DFT results

Within DD-PBE0 on HSE06 geometries, a zirconium monovacancy in zirconium silicate (I41/amd) (charge +1, spin 1/2, about C1 symmetry, nucleus: O with 1 Si at 1.70 Å and 1 Zr at 2.38 Å, with the most spin) (remark: the state is in doubt) is found to have an isotropic ¹⁷O hyperfine coupling a of -41.2 MHz, an axial ¹⁷O hyperfine coupling b (A∥ = a + 2b) of -132 MHz, a quadrupole coupling eQVzz/h of ¹⁷O of -15.0 MHz and a net spin on the atom (in its Voronoi cell) of 0.895 electrons. Within RPBE//r2SCAN+rVV10, the etch step Cl(g) → Cl (on the site's own Si), with none of the surface's bonds parted (the first reaction of Cl• near the Si-Si back bond of (*Si)3SiCl) on Si(111) with every top Si atom bearing a single H (surface area of 1.15 nm² per cell) (remark: r2SCAN+rVV10 missed its lab check on barriers; a barrierless path may exist; another bond may react more easily; its electronic state is in doubt; semilocal DFT tends to lower or remove radicals' barriers; the etchant has already bound at the start; the saddle may be that of another motion; without the halogen atom's spin-orbit coupling) is found to have a transition-state energy (relative to the separated reactants) of -0.71 eV.